Computed values

An O atom (bonded to H and C, and to Hf of the surface; donating an H bond to O) of intact adsorbed HCOOH on bare monoclinic-phase HfO2 (001) substrate (coverage 0.95 per nm²) was studied in HSE06 ΔSCF on r²SCAN+rVV10 geometries (remark: its lab check passed, but had no case like this; the surface is metastable, as it has a lower form; at best metastable, as a reacted form is lower; a bond of the surface opens), where its core-level O 1s binding energy (from the vacuum level of the adsorbate-free surface, calibrated to one measured line) equals 538.91 eV and its core-level O 1s binding-energy shift (relative to the substrate's own line) equals 2.87 eV.
A surface O atom (bonded to Si, and to Al of the adsorbate; 0.3 Å below the adsorbate-free surface's top heavy atom) beside the adsorbed product of the step O-AlMeCl* + O3 → O-AlCl(CH2-OOOH)* (earlier: AlMe2Cl monomer binds at O-H and loses Me as CH4) on hydroxylated α-cristobalite SiO2(101) (single silanols, 4.9 OH/nm²) (coverage 0.61 per nm²) was studied in HSE06 ΔSCF on r²SCAN+rVV10 geometries (remark: its lab check passed, but had no case like this; the product may have lower forms), where its core-level O 1s binding energy (from the vacuum level of the adsorbate-free surface, calibrated to one measured line) equals 536.95 eV and its core-level O 1s binding-energy shift (relative to the substrate's own line) equals -1.00 eV.